Cr4SbSe8 (R-3m) by DFT (r2SCAN) -> Cr 3d electron count per atom (filled states) 4.8, centroid of the occupied Cr 3d PDOS (E_F = 0) -2.06 eV, Sb 5s electron count per atom (filled states) 1.9, centroid of the occupied Sb 5s PDOS (E_F = 0) -8.96 eV, Sb 5p electron count per atom (filled states) 2.3, Se 4p electron count per atom (filled states) 4.5
Sr4InSi (C2/c) by DFT (r2SCAN) -> V_zz(In) 8.82 ×10²¹ V/m², asymmetry parameter of the electric field gradient at In 0.90, magnitude of e²qQ/h at the In site 165 MHz, highest zero-field quadrupole resonance frequency of the In nuclei 25.6 MHz, V_zz(Si) 6.40 ×10²¹ V/m², asymmetry parameter of the electric field gradient at Si 0.17